First-principles data

HSE06 run on oxygen vacancy near the a-Al₂O₃/a-InGaZnO₄ interface, 0.6 Å into the amorphous Al2O3 from interface 1, at a site bonded to 3 Al (remark: one site in one model) finished: net spin magnetic moment in charge state 0 = 0.00 μB, shortest Al-Al distance across the vacancy in charge state 0 = 3.03 Å
LAK on r²SCAN geometries run on InGaZnO₄ with an amorphous structure, O atom (bonded to 1 In, 1 Ga and 1 Zn; 3.49 Å from the defect) at an O vacancy (charge +2; the missing O was bonded to 3 In; nearest metals In at 2.1 Å, In at 2.2 Å, In at 2.2 Å, Zn at 3.0 Å and In at 3.2 Å) (remark: such values missed their lab check; a learned potential made the glass) finished: ¹⁷O quadrupolar coupling constant C_Q = 4.77 MHz
scalar-relativistic r²SCAN run on O + Pd system (two neutral atoms in free space), lowest electronic state found, spin-unrestricted finished: number of excess majority-spin electrons at a distance of 1.1 Å = 2, number of excess majority-spin electrons at a distance of 1.2 Å = 2, number of excess majority-spin electrons at a distance of 1.3 Å = 2, number of excess majority-spin electrons at a distance of 1.4 Å = 2, number of excess majority-spin electrons at a distance of 1.5 Å = 2, number of excess majority-spin electrons at a distance of 1.6 Å = 2
r2SCAN run on RhAl (rhodium aluminide) (space group Pm3̄m), Rh–vacancy pair on the Al sublattice (remark: not checked against measurements) finished: E_bind (Al vacancy and Rh on Al's site, positive = bound) = -0.20 eV
PBE0-D3(BJ)//ωB97X-D3(BJ) run on RhCl(PF₃) + CH₄ → RhH(CH₃)Cl(PF₃) (gas phase, oxidative addition) (remark: the same calculation in ωB97M-V missed its lab check on activation energies) finished: enthalpic barrier at 298 K from infinitely separated reactants along the triplet reaction path = 90.8 kJ/mol
HSE06 ΔSCF on r²SCAN+rVV10 geometries run on hydroxylated m-HfO₂(1̄11) with terminal and bridging OH coverages of 2.3 and 2.3 nm⁻², O atom (bonded to 2 H, and to Hf of the surface; donating an H bond to O) of intact adsorbed H2O, coverage 0.76 per nm² (remark: its lab check passed, but had no case like this) finished: E_B(O 1s) (adsorbate-free surface E_vac = 0, calibrated to one experimental line) = 538.47 eV, O 1s relative binding energy (substrate line set to zero) = 3.27 eV
r2SCAN run on amorphous indium gallium zinc oxide with an atomic ratio of In:Ga:Zn = 1:1:4, O atom (of a hydroxyl; neighbours Zn at 1.96 Å (which has 4 O), Zn at 1.99 Å (5 O), In at 2.21 Å (4 O); H at 0.979 Å; 0.98 Å from the defect) at interstitial H (charge -1; as a hydroxyl; nearest metals Zn at 2.4 Å, Zn at 2.6 Å, Zn at 2.6 Å, Ga at 2.7 Å and In at 2.7 Å) (remark: such values missed their lab check; a learned potential made the glass; the structure isn't a minimum in HSE06; it may ionize in a larger cell; metals trap two of the electrons, and in HSE06 such forms are almost never as stable as charge +1) finished: ¹⁷O quadrupolar coupling constant C_Q = -4.92 MHz, electric-field-gradient (EFG) asymmetry η = 0.11
RPBE//rev-vdW-DF2 run on NH₃* on Mo(111) (remark: the same calculation in rev-vdW-DF2 missed its lab check on binding energies) finished: harmonic free energy of adsorption at 10 Pa and 200 °C = 0.41 eV, harmonic free energy of adsorption at 10 Pa and 300 °C = 0.62 eV, harmonic free energy of adsorption at 10 Pa and 400 °C = 0.83 eV
r²SCAN+rVV10 run on hydroxylated α-Al₂O₃(0001) with 15.3 bridge-bonded OH per nm², in which 0.7 OH per nm² have been substituted by F, 1.37 nm² cell finished: mean net atomic charge (Bader) of added F with 2 Al neighbours = -0.91 e, mean length of the F-Al bonds formed by added F with Al coordination number 2 = 1.848 Å
ωB97M-V//r²SCAN+rVV10 run on amorphous SiO2 with 4.1 OH per nm², etch step (*O)SiF3 + HF(g) → *OH + SiF4(g) (HF breaking the last Si-O back bond; once the site has reacted with 1 HF), at a site where one Si atom starts bonded to F at 1.56, F at 1.57, F at 1.57, O at 1.59 Å, 1.45 nm² cell (remark: r2SCAN+rVV10 missed its lab check on barriers; one patch of a glass that a learned potential made; one site of one small amorphous model; the saddle covers only part of the step; the surface is metastable, as it has a lower form) finished: intrinsic activation energy (relative to the adsorbed reactant) = 1.49 eV, transition-state energy vs. reactants at infinite separation = 0.80 eV, energy barrier of the back reaction from the adsorbed products = 1.18 eV
PBEsol ΔSCF on r²SCAN+rVV10 geometries run on clean RuAl(110) slab, surface Ru atom (bonded to 6 Al and 4 Ru, and to Cl of the adsorbate; level with the adsorbate-free surface's top heavy atom; one of 2 alike) beside reacted InCl3 (split into ClIn (on Ru) and 2 × Cl (on Al and Ru)), coverage 1.00 per nm² (remark: its lab check passed, but had no case like this; other products may be lower) finished: Ru 3d5/2 relative binding energy (substrate line set to zero) = 0.00 eV
transition-state theory on PBEsol with r²SCAN+rVV10's prefactor run on Al monomer on Al(100) (remark: the same calculation in r2SCAN+rVV10 missed its lab check on barriers) finished: k_hop per path along the easiest direction (T = 25 °C) = 460 s⁻¹, k_hop per path along the easiest direction (T = 100 °C) = 53000 s⁻¹, k_hop per path along the easiest direction (T = 250 °C) = 1.2e+07 s⁻¹, k_hop per path along the easiest direction (T = 400 °C) = 2.4e+08 s⁻¹